Calculated properties

hexagonal molybdenum monocarbide (P-6m2), solute Ag atoms, chemical-potential range limited by precipitation of the pure elements or by vacancies forming spontaneously, without other compounds as competing phases | PBEsol on r²SCAN geometries (remark: the same calculation in r2SCAN missed its lab check) | Mo-rich equilibrium activation enthalpy of diffusion via V_Mo, with its most stable site as the zero of energy 8.81 eV | equilibrium activation energy Q for diffusion via Mo vacancies in the C-rich limit, measured from its lowest-energy site 8.36 eV
cubic trimolybdenum silicide (Pm-3n), solute Sb atoms, chemical-potential range limited by precipitation of the pure elements or by vacancies forming spontaneously, without other compounds as competing phases | RPBE on r²SCAN geometries (remark: the same calculation in r2SCAN missed its lab check; this route is in doubt) | Mo-rich equilibrium activation enthalpy of diffusion via V_Mo, with its most stable site as the zero of energy 6.04 eV | equilibrium activation energy Q for diffusion via Mo vacancies in the Si-rich limit, measured from its lowest-energy site 4.00 eV
hexagonal molybdenum phosphide (P-6m2), solute Ag atoms, chemical-potential range limited by precipitation of the pure elements or by vacancies forming spontaneously, without other compounds as competing phases | RPBE on r²SCAN geometries (remark: the same calculation in r2SCAN missed its lab check; this route is in doubt) | Mo-rich equilibrium activation enthalpy of diffusion via V_Mo, with its most stable site as the zero of energy 6.15 eV | equilibrium activation energy Q for diffusion via Mo vacancies in the P-rich limit, measured from its lowest-energy site 4.31 eV
orthorhombic molybdenum mononitride (Pnma), solute Pt atoms, chemical-potential range limited by precipitation of the pure elements or by vacancies forming spontaneously, without other compounds as competing phases | RPBE on r²SCAN geometries (remark: the same calculation in r2SCAN missed its lab check; the perfect host can distort, which makes this less sure; this route is in doubt) | Mo-rich equilibrium activation enthalpy of diffusion via V_Mo, with its most stable site as the zero of energy 2.55 eV | equilibrium activation energy Q for diffusion via Mo vacancies in the N-rich limit, measured from its lowest-energy site 2.11 eV